Computed values

polar orthorhombic (Pca21) Hf0.5Zr0.5O2 with Gd on 6.25% of the cation sites and compensating vacancies on 1.56% of the O sites, (001) film at -2% biaxial strain, one quasi-random Hf15Zr15Gd2O63 cell by r2SCAN+rVV10 -> mean Born effective charge of Gd 4.07 e, mean Born effective charge of Hf 5.22 e, mean Born effective charge of Zr 5.30 e, mean Born effective charge of O -2.64 e
a-SiO2 (4.1 OH/nm²), inhibitor layer of aniline (bound by aniline + OH* → C6H6N* + H2O), 1.45 nm² cell by r2SCAN+rVV10 (remark: this method missed its lab check on layers' densities and losses; one patch of a glass that a learned potential made; the full layer is unfavourable at 200 °C and 100 Pa; the slab has a lower form; this layer may not form) -> saturation coverage (until sites run out or further molecules gain over 0.5 eV less than the first) 3.4 molecules per nm²
AbC BaC structure of the antiparallel (AP) bilayer with SnSe2 above HfSe2, sites lettered from the bottom, anions in capitals, strained to a common lattice by rev-vdW-DF2 with spin-orbit coupling (remark: not checked against measurements) -> valence band maximum relative to the vacuum above (at Γ) -5.682 eV, share of the valence band maximum on layer 1 from the bottom 97 %, share of the valence band maximum on layer 2 from the bottom 3 %, conduction band minimum relative to the vacuum above (at M) -5.401 eV, share of the conduction band minimum on layer 1 from the bottom 32 %, share of the conduction band minimum on layer 2 from the bottom 68 %
isolated slab of 6 cation layers cut parallel to the (001) plane of β-Ga2O3 (space group C2/m), indexed on a 12.2 × 3.0 × 5.8 Å cell, bare by one-shot HSE06 on r2SCAN+rVV10 orbitals and geometries (remark: not checked against measurements; the k-mesh can miss a band edge) -> ionisation energy (mean of both faces) 9.26 eV, electron affinity (mean of both faces) 6.17 eV, calculated band gap (counting any surface states) 3.08 eV
InGaZnO4 (amorphous, low density, 5.53 g/cm³), O atom (bonded to 3 In and 1 Zn at 1.94 to 2.61 Å), defect-free, quenched sample 3 by HSE06 on r2SCAN geometries (remark: such values missed their lab check; a learned potential made the glass) -> quadrupole coupling C_Q of ¹⁷O 5.49 MHz
S-site Ag in free-standing 2H-WS2 single layer by dielectric-dependent range-separated hybrid r2SCAN (remark: such values missed their lab check) -> transition level above valence band (+1/0) 1.23 eV, transition level below conduction band (+1/0) 1.70 eV, transition level relative to the vacuum level (+1/0) -5.20 eV, transition level above valence band (0/-1) 2.32 eV, transition level below conduction band (0/-1) 0.61 eV, transition level relative to the vacuum level (0/-1) -4.12 eV
unsaturated Si bond with three Si back-bonds near the SiO2/Si0.75Ge0.25(001) interface, Si0.75Ge0.25 being strained to Si, 0.8 Å into the Si0.75Ge0.25 from interface 2 by r²SCAN (remark: one site in one model; the same calculation in HSE06 failed its lab check on Si and SiC) -> transition level above valence band of Si0.75Ge0.25 (0/-1) 0.44 eV
amorphous In-Ga-Zn-O (In:Ga:Zn = 3:1:2), O atom (bonded to 1 In, 2 Ga and 1 Zn; to 1 In, 1 Ga and 1 Zn without the defect; 2.70 Å from the defect) at interstitial H (charge -1; as H on metal; nearest metals Zn at 1.7 Å, Zn at 1.7 Å, In at 3.0 Å, In at 3.2 Å and Ga at 3.3 Å) by r²SCAN (remark: such values missed their lab check; a learned potential made the glass; the structure isn't a minimum in HSE06; usually not the lowest form at this charge; includes a lasting rearrangement of the glass) -> quadrupole coupling C_Q of ¹⁷O -4.38 MHz, field-gradient asymmetry η 0.54
OH/4H-SiC(0001) (1 ML, Si on-top sites), band of the antisymmetric deformation of CH3 bonded to Si (6 modes per cell) at the reacting site after the step O-H* + SiMe3(NMe2) → O-SiMe3* + HNMe2, 1.0 nm² cell by GGA-PBEsol (remark: not checked against measurements; an idealized termination; the product may have lower forms; rough, from few k-points) -> infrared intensity (per cell, summed over both in-plane directions) 11 km/mol
surface-hydroxylated alpha-Al2O3(0001) with bridged OH groups at an areal density of 15.3 nm⁻², ordered monolayer of the silanetriol C11H26O4Si (O-H* + R-Si(OH)3 → O-Si(OH)2R* + H2O, R = 11-hydroxyundecyl) by rev-vdW-DF2 (remark: this kind of calculation missed its lab check; the silanes aren't cross-linked) -> packing density with the lowest energy per molecule (out of 3.41 and 5.11) 3.41 molecules/nm²
substrate-free film of 7 cation layers cut parallel to (0001) from a wurtzite-type ZnO crystal (P63mc), bare by r2SCAN+rVV10 (remark: not checked against measurements; unsure, as the film's gap is nearly or fully closed in r2SCAN+rVV10) -> vacuum level at the polarization's positive face minus that at its negative face -3.80 eV
adsorbed Al(CH3)Cl2 on Al/Ir-terminated IrAl(110) by detailed balance with unit sticking on rev-vdW-DF2 (remark: this method missed its lab check on binding energies) -> log10 of the desorption rate constant in s⁻¹ (200 °C) -2.6, log10 of the desorption rate constant in s⁻¹ (300 °C) 0.8, log10 of the desorption rate constant in s⁻¹ (400 °C) 3.2
the reaction Sc(Me-amd)Cp2(g) + 4 Al(CH3)3(g) → Al3Sc(s) + AlCp(g) + CpH(g) + CH3NCCH2(g) + 6 C2H4(g) + HCN(g) + 7 H2(g), Me-amd: N,N'-dimethylacetamidinate by r2SCAN+rVV10//rev-vdW-DF2 (remark: this method missed its lab check, putting depositions too far uphill) -> electronic reaction energy 14.50 eV, reaction free energy with each gas at 1 bar (200 °C) 6.52 eV, reaction free energy with each gas at 1 bar (300 °C) 5.15 eV, reaction free energy with each gas at 1 bar (400 °C) 3.78 eV
amorphous In-Ga-Zn-O (In:Ga:Zn = 2:2:1), In atom (neighbours O at 2.10, 2.12, 2.13 and 2.19 Å; H at 1.81 Å; nearest metal Zn at 3.11 Å; 1.81 Å from the defect) at interstitial H (charge -1; as H on metal; nearest metals In at 1.8 Å, Ga at 1.9 Å, Zn at 3.3 Å, In at 3.4 Å and In at 3.4 Å) by r²SCAN (remark: not checked against measurements; a learned potential made the glass; usually not the lowest form at this charge; includes a lasting rearrangement of the glass; without the cell's charged background, about 0.2 eV higher per unit of positive charge; with the core hole its sign may differ) -> initial-state In 1s binding-energy shift (relative to its element's mean in the defect-free film) 0.02 eV, initial-state In 1s binding-energy shift (relative to the same atom without the defect) 0.22 eV
Al2SiO5 in non-crystalline form, reaction Si-O + H2O → Si-OH + H-O of one molecule with one Si-O bond, at the bond with the lowest transition state found by PBE0-D3(BJ) on r2SCAN+rVV10 geometries (remark: barely checked against measurements; a learned potential made the glass; probably about 0.2 eV too low, to judge by coupled cluster on molecules; the search is unsure in glasses with a metal; the attacked bond doesn't fully break; includes the molecule's move from another atom, where it may react more easily) -> activation barrier (from the molecule's lowest state beside the bond) 0.34 eV
Ir (space group Fm-3m, #225), hop of a single Fe impurity into an adjacent Ir vacancy, 2.72 Å jump with fractional vector 0, 0.5, 0.5 by GGA-PBEsol (remark: not checked against measurements) -> energy barrier 1.50 eV
VSi2 (space group P6222), off-center P on V's site by RPBE + defect scattering theory (remark: not checked against measurements; only the initial slope, as a whole at.% may add far less) -> residual resistivity in the dilute limit (averaged over directions) 68.3 μΩ cm per at.%
O-doped wurtzite Ga0.75Sc0.25N with O on 12.5% of anion sites and charge-compensating vacancies on 4.17% of cation sites, stress-free, one quasi-random Ga34Sc12N42O6 cell by r²SCAN (remark: not checked against measurements) -> static permittivity perpendicular to c (at fixed strain) 9.98, static permittivity along c (at fixed strain) 12.29
SrAuCd (space group Pnma, #62), r2SCAN structure, axes b < a < c by HSE06 + Boltzmann transport with a constant mean free path (remark: the same calculation in r2SCAN missed its lab check) -> apparent carrier density from the size of the mean Hall coefficient at 295 K 4.60 ×10²² cm⁻³, Hall mobility at 295 K per nm of mean free path 0.735 cm²/(V s)
the gas-phase dissociative electron attachment e⁻ + TaH2Cl3 → TaHCl3⁻ + H by CCSD(T)//ωB97X-D3(BJ) (remark: not checked against measurements) -> thermochemical threshold energy at 0 K 0.93 eV
RuO4 adsorbed on TiN(111), with a full layer of NH in the places of the next N, coverage 1.08 per nm², intact by r2SCAN+rVV10 (remark: an idealized termination; a bond of the surface opens) -> deformation energy of the surface 3.44 eV, deformation energy of the adsorbate 2.93 eV, interaction energy of the deformed adsorbate and surface -9.15 eV, nonlocal dispersion term of the adsorption energy -0.18 eV, zero-point energy change on adsorption 0.00 eV, highest harmonic wavenumber of the adsorbate 968 cm-1
amorphous In-Ga-Zn-O (In:Ga:Zn = 2:3:1), O atom (bonded to 2 In and 1 Ga at 1.84 to 2.11 Å), defect-free, quenched sample 1 by LAK on r2SCAN geometries (remark: such values missed their lab check; a learned potential made the glass) -> quadrupole coupling C_Q of ¹⁷O 5.29 MHz
Si0.5Ge0.5(100)-(2×1):H surface (one H per dimer atom), reaction Si-H* + SiMe3(NMe2) → Si-SiMe3* + HNMe2 (ligand exchange on a hydrogen-ended surface), 1.22 nm² cell by ωB97M-V//r2SCAN+rVV10 (remark: not checked against measurements; one random arrangement of the alloy) -> adsorption energy before reaction (negative if bound) -0.53 eV, reaction energy (from the separated reactants to the separated products) 0.10 eV, reaction energy (from the separated reactants to the adsorbed products, before desorption) -0.25 eV, desorption energy of the gaseous product 0.35 eV
gas-phase dissociation Si(OMe)3(StBu)⁻ (in loosely held pieces) → Si(OMe)2(StBu) + OCH3⁻ by ωB97M-V//ωB97X-D3(BJ) (remark: not checked against measurements) -> dissociation energy at 0 K 4.08 eV
BaIr2In9 (space group P6/mmm, #191), r2SCAN structure by HSE06 + Boltzmann transport with a constant relaxation time (remark: the same calculation in r2SCAN missed its lab check on Hall coefficients for a constant mean free path) -> ordinary weak-field Hall coefficient at 295 K (negative if electron-like) (field along a) 13.9 ×10⁻¹⁰ m³/C, ordinary weak-field Hall coefficient at 295 K (negative if electron-like) (field along c) 21.7 ×10⁻¹⁰ m³/C, ordinary weak-field Hall coefficient at 295 K (negative if electron-like) (averaged over directions) 16.5 ×10⁻¹⁰ m³/C
the gas-phase dissociative electron attachment e⁻ + P(vinyl)3 → P(vinyl)2 + C2H3⁻ by ωB97M-V//ωB97X-D3(BJ) (remark: not checked against measurements) -> thermochemical threshold energy at 0 K 2.44 eV
isolated neutral Ga–Lu diatomic system, lowest electronic state found, relative to the separate atoms by scalar-relativistic ωB97M-V (remark: not checked against measurements) -> interaction energy (0.35 Å apart) 7765.2 eV, interaction energy (0.4 Å apart) 5222.1 eV, interaction energy (0.45 Å apart) 3645.2 eV, interaction energy (0.5 Å apart) 2614.8 eV, interaction energy (0.6 Å apart) 1403.6 eV, interaction energy (0.7 Å apart) 765.9 eV
gas-phase ligand-exchange reaction ZrF4 + Si2H6 → ZrHF3 + SiH3SiH2F by PW6B95-D3(BJ)//ωB97X-D3(BJ) (remark: not checked against measurements) -> reaction enthalpy at 298 K 103.7 kJ/mol
rutile TiO2 supercell (8 formula units) containing 1 oxygen vacancy and 2 Lu substituting for Ti, lowest arrangement found, stress-free, space group Imm2, the ideal rutile cell's axes a ≤ b by LDA (remark: the same calculation in r2SCAN+rVV10 missed its lab check; undoped rutile TiO2 comes out much too soft) -> soft-mode frequency along a 222 cm-1, soft-mode frequency along b 222 cm-1, soft-mode frequency along c 132 cm-1, soft-mode share of the ionic permittivity along a 0.13, soft-mode share of the ionic permittivity along b 0.13, soft-mode share of the ionic permittivity along c 0.10
the gas-phase ion-pair formation e⁻ + Rh(thd)(CO) → Rh(CO)⁺ + thd⁻ + e⁻, thd: 2,2,6,6-tetramethyl-3,5-heptanedionato by B2GP-PLYP-D3(BJ)//ωB97X-D3(BJ) (remark: not checked against measurements) -> thermochemical threshold energy at 0 K 8.70 eV
a-HfO2 (6.7 OH/nm²), dichlorobis(cyclopentadienyl)hafnium adsorbed on a full inhibitor layer of butanethiol (bound by BuSH + OH* → C4H9S* + H2O; 3.3 per nm²), less one molecule per cell,, 1.19 nm² cell by HSE06-D3(BJ)//r2SCAN+rVV10 (remark: not checked against measurements; one patch of a glass that a learned potential made) -> molecular adsorption energy (negative if bound) -0.93 eV
SiH4(ads) → SiH3(ads) + H(ads) on Mo(110) at an O precoverage of 10.7 nm⁻², 1.12 nm² cell by harmonic transition-state theory on optB88-vdW//rev-vdW-DF2 (remark: the same calculation in rev-vdW-DF2 missed its lab check on clean surfaces' barriers; the layer has a lower arrangement that the search missed; any barrier to entering the layer is left out) -> log10 of the reaction probability per collision from the gas (300 °C, if the layer doesn't block it) -1.4